Calculated properties

ωB97M-V//ωB97X-D3(BJ) gives the gas-phase dissociative electron attachment e⁻ + In(NH2)(NHtBu)2 → In(NH2)(NHtBu)⁻ + NHtBu (remark: not checked against measurements) a thermochemical threshold at 0 K of 0.96 eV.
r²SCAN-D4//ωB97X-D3(BJ) predicts that electron-attachment-induced ligand dissociation of gaseous WCl5(thf) into WCl5⁻ and THF (thf: tetrahydrofuran) (remark: not checked against measurements) has a thermochemical threshold at 0 K of -2.07 eV.
B2GP-PLYP-D3(BJ)//ωB97X-D3(BJ) gives the gas-phase ion-pair formation e⁻ + YCp2(SH) → YCp(SH)⁺ + Cp⁻ + e⁻ (remark: not checked against measurements) a thermochemical threshold at 0 K of 8.43 eV.
CCSD(T)//ωB97X-D3(BJ) predicts that the ionizing electron–CuCl(PF3) collision in the gas phase that yields the CuCl cation, a neutral PF3 fragment and 2 free electrons (remark: not checked against measurements) has a thermochemical threshold at 0 K of 11.88 eV.
ωB97M-V//ωB97X-D3(BJ) predicts that the electron-induced ion-pair dissociation of gaseous YCl2(NiPr2) into the YCl2⁻ anion and a rearranged NiPr2⁺ cation (remark: not checked against measurements) has a thermochemical threshold at 0 K of 6.97 eV.
r²SCAN-D4//ωB97X-D3(BJ) predicts that the gas-phase dissociative ionization e⁻ + Hf(OMe)4(OMe2) → Hf(OMe)3(OMe2) + OCH3⁺ (rearranged) + 2 e⁻ (remark: not checked against measurements) has a thermochemical threshold at 0 K of 12.34 eV.
ωB97M-V//ωB97X-D3(BJ) predicts that the gas-phase dissociative ionization e⁻ + TeCl(OtBu) → TeCl + OtBu⁺ (rearranged) + 2 e⁻ (remark: not checked against measurements) has a thermochemical threshold at 0 K of 8.09 eV.
PBE0-D3(BJ)//ωB97X-D3(BJ) predicts that the gas-phase dissociative ionization e⁻ + Ge(NMe2)2 → Ge(NMe2) + NMe2⁺ (rearranged) + 2 e⁻ (remark: not checked against measurements) has a thermochemical threshold at 0 K of 8.65 eV.
ωB97M-V//ωB97X-D3(BJ) gives the electron-induced heterolysis V(NCO)4 → V(NCO)3⁺ + NCO⁻ in the gas phase (remark: not checked against measurements) a thermochemical threshold at 0 K of 8.30 eV.
r²SCAN-D4//ωB97X-D3(BJ) gives the gas-phase dissociative electron attachment e⁻ + La(NCO)3 → La(NCO)2⁻ + NCO (remark: not checked against measurements) a thermochemical threshold at 0 K of 3.77 eV.
ωB97M-V//ωB97X-D3(BJ) predicts that WF5⁻ formation through loss of neutral NiPr2 in DEA to gaseous WF5(NiPr2) (remark: not checked against measurements) has a thermochemical threshold at 0 K of 0.56 eV.
r²SCAN-D4//ωB97X-D3(BJ) gives the gas-phase dissociative ionization e⁻ + CoCp(vtms) → Co(vtms)⁺ (rearranged) + Cp + 2 e⁻ (vtms: vinyltrimethylsilane) (remark: not checked against measurements) a thermochemical threshold at 0 K of 9.69 eV.
ωB97M-V//ωB97X-D3(BJ) gives the gas-phase dissociative ionization e⁻ + Sc(NH2)(NEtMe)2 → Sc(NH2)(NEtMe)⁺ (rearranged) + NEtMe + 2 e⁻ (remark: not checked against measurements) a thermochemical threshold at 0 K of 8.95 eV.
r²SCAN-D4//ωB97X-D3(BJ) predicts that the gas-phase ion-pair formation e⁻ + Hf(iPr)(NMe2)3 → Hf(NMe2)3⁺ + iPr⁻ + e⁻ (remark: not checked against measurements) has a thermochemical threshold at 0 K of 8.42 eV.
r²SCAN-D4//ωB97X-D3(BJ) predicts that the gas-phase dissociative ionization e⁻ + Zr(NH2)2(NMe2)2 → Zr(NH2)2(NMe2) + NMe2⁺ (rearranged) + 2 e⁻ (remark: not checked against measurements) has a thermochemical threshold at 0 K of 9.45 eV.
CCSD(T)//ωB97X-D3(BJ) gives the gas-phase dissociative electron attachment e⁻ + TaF4(NHMe) → TaF4 + NHMe⁻ (remark: not checked against measurements) a thermochemical threshold at 0 K of 3.63 eV.
CCSD(T)//ωB97X-D3(BJ) predicts that gas-phase DEA to Zr(iPr)Cl3 giving ZrCl3⁻ + the isopropyl radical (remark: not checked against measurements; a ground state's spin is unsure) has a thermochemical threshold at 0 K of 1.30 eV.
ωB97M-V//ωB97X-D3(BJ) predicts that the gas-phase dissociative ionization e⁻ + BH(tBu)2 → B(tBu)2 + H⁺ + 2 e⁻ (remark: not checked against measurements) has a thermochemical threshold at 0 K of 17.90 eV.
PBE0-D3(BJ)//ωB97X-D3(BJ) predicts that the gas-phase ion-pair formation e⁻ + Mn(SiH3)(CO)4 → Mn(CO)4⁺ + SiH3⁻ + e⁻ (remark: not checked against measurements; a ground state's spin is unsure) has a thermochemical threshold at 0 K of 8.17 eV.
CCSD(T)//ωB97X-D3(BJ) predicts that the gas-phase dissociative electron attachment e⁻ + SeMePh → SeMe⁻ + Ph (remark: not checked against measurements) has a thermochemical threshold at 0 K of 1.46 eV.
ωB97M-V//ωB97X-D3(BJ) predicts that the gas-phase dissociative ionization e⁻ + VCpF → VCp⁺ + F + 2 e⁻ (remark: not checked against measurements) has a thermochemical threshold at 0 K of 12.23 eV.
B2GP-PLYP-D3(BJ)//ωB97X-D3(BJ) predicts that the gas-phase dissociative ionization e⁻ + YCl3(py) → YCl2(py) + Cl⁺ + 2 e⁻ (py: pyridine) (remark: not checked against measurements) has a thermochemical threshold at 0 K of 18.18 eV.
CCSD(T)//ωB97X-D3(BJ) gives the gas-phase dissociative ionization e⁻ + TiCp(NMe2) → TiCp⁺ + NMe2 + 2 e⁻ (remark: not checked against measurements) a thermochemical threshold at 0 K of 9.42 eV.
PBE0-D3(BJ)//ωB97X-D3(BJ) predicts that the gas-phase ion-pair formation e⁻ + FeCp(SiH3)(CO) → Fe(SiH3)(CO)⁺ (rearranged) + Cp⁻ + e⁻ (remark: not checked against measurements; a ground state's spin is unsure) has a thermochemical threshold at 0 K of 9.03 eV.